Computed values

Cu2ZnSiTeS3 [Pmn21], (110) surface by r2SCAN => valence band maximum below the vacuum level 5.0 eV
Bi$_{2}$CdMnO$_{6}$ [C2/c, no. 15] by r2SCAN+U => shear modulus 50 GPa, E 130 GPa
MgCd$_{7}$Te$_{8}$ [F$\bar{4}$3m, no. 216] by r2SCAN+rVV10 => D$_{calc}$ 5.52 g cm⁻³, formation energy ΔE$_{cp}$ relative to the most competing phases 1 meV per atom, E$_{coh}$ 2.53 eV atom⁻¹
EuB$_{2}$S$_{4}$ [P2$_{1}$/c, no. 14] by time-dependent r2SCAN => position of the main maximum of −Im(1/ε) in TD-DFT 20.3 eV